Simulation summary

| compound | space group | system | theory | result |
|---|---|---|---|---|
| MgSrK2I6 | #36 | temperature: 300 | Boltzmann equation in PET-MAD, on a structure that the potential relaxed and DFT didn't | relative coherence contribution to the lattice thermal conductivity at 300 K (BTE, machine-learned potential) 43 %; four-phonon scattering fraction for heat-carrying phonons at 300 K (BTE, MLIP) 13 %; κ-weighted median phonon MFP (MLIP, BTE, 300 K) 7.3 nm |
| Cu3AcCa2O6 | #12 | - | r2SCAN+rVV10 | spectral width of the transparent region above the lowest plasmon frequency 0.29 eV; energy width of the hyperbolic regime 1.53 eV; C*ab 18; L* value 41; CIELAB red–green component 16; CIELAB yellow-blue coordinate b* -9 |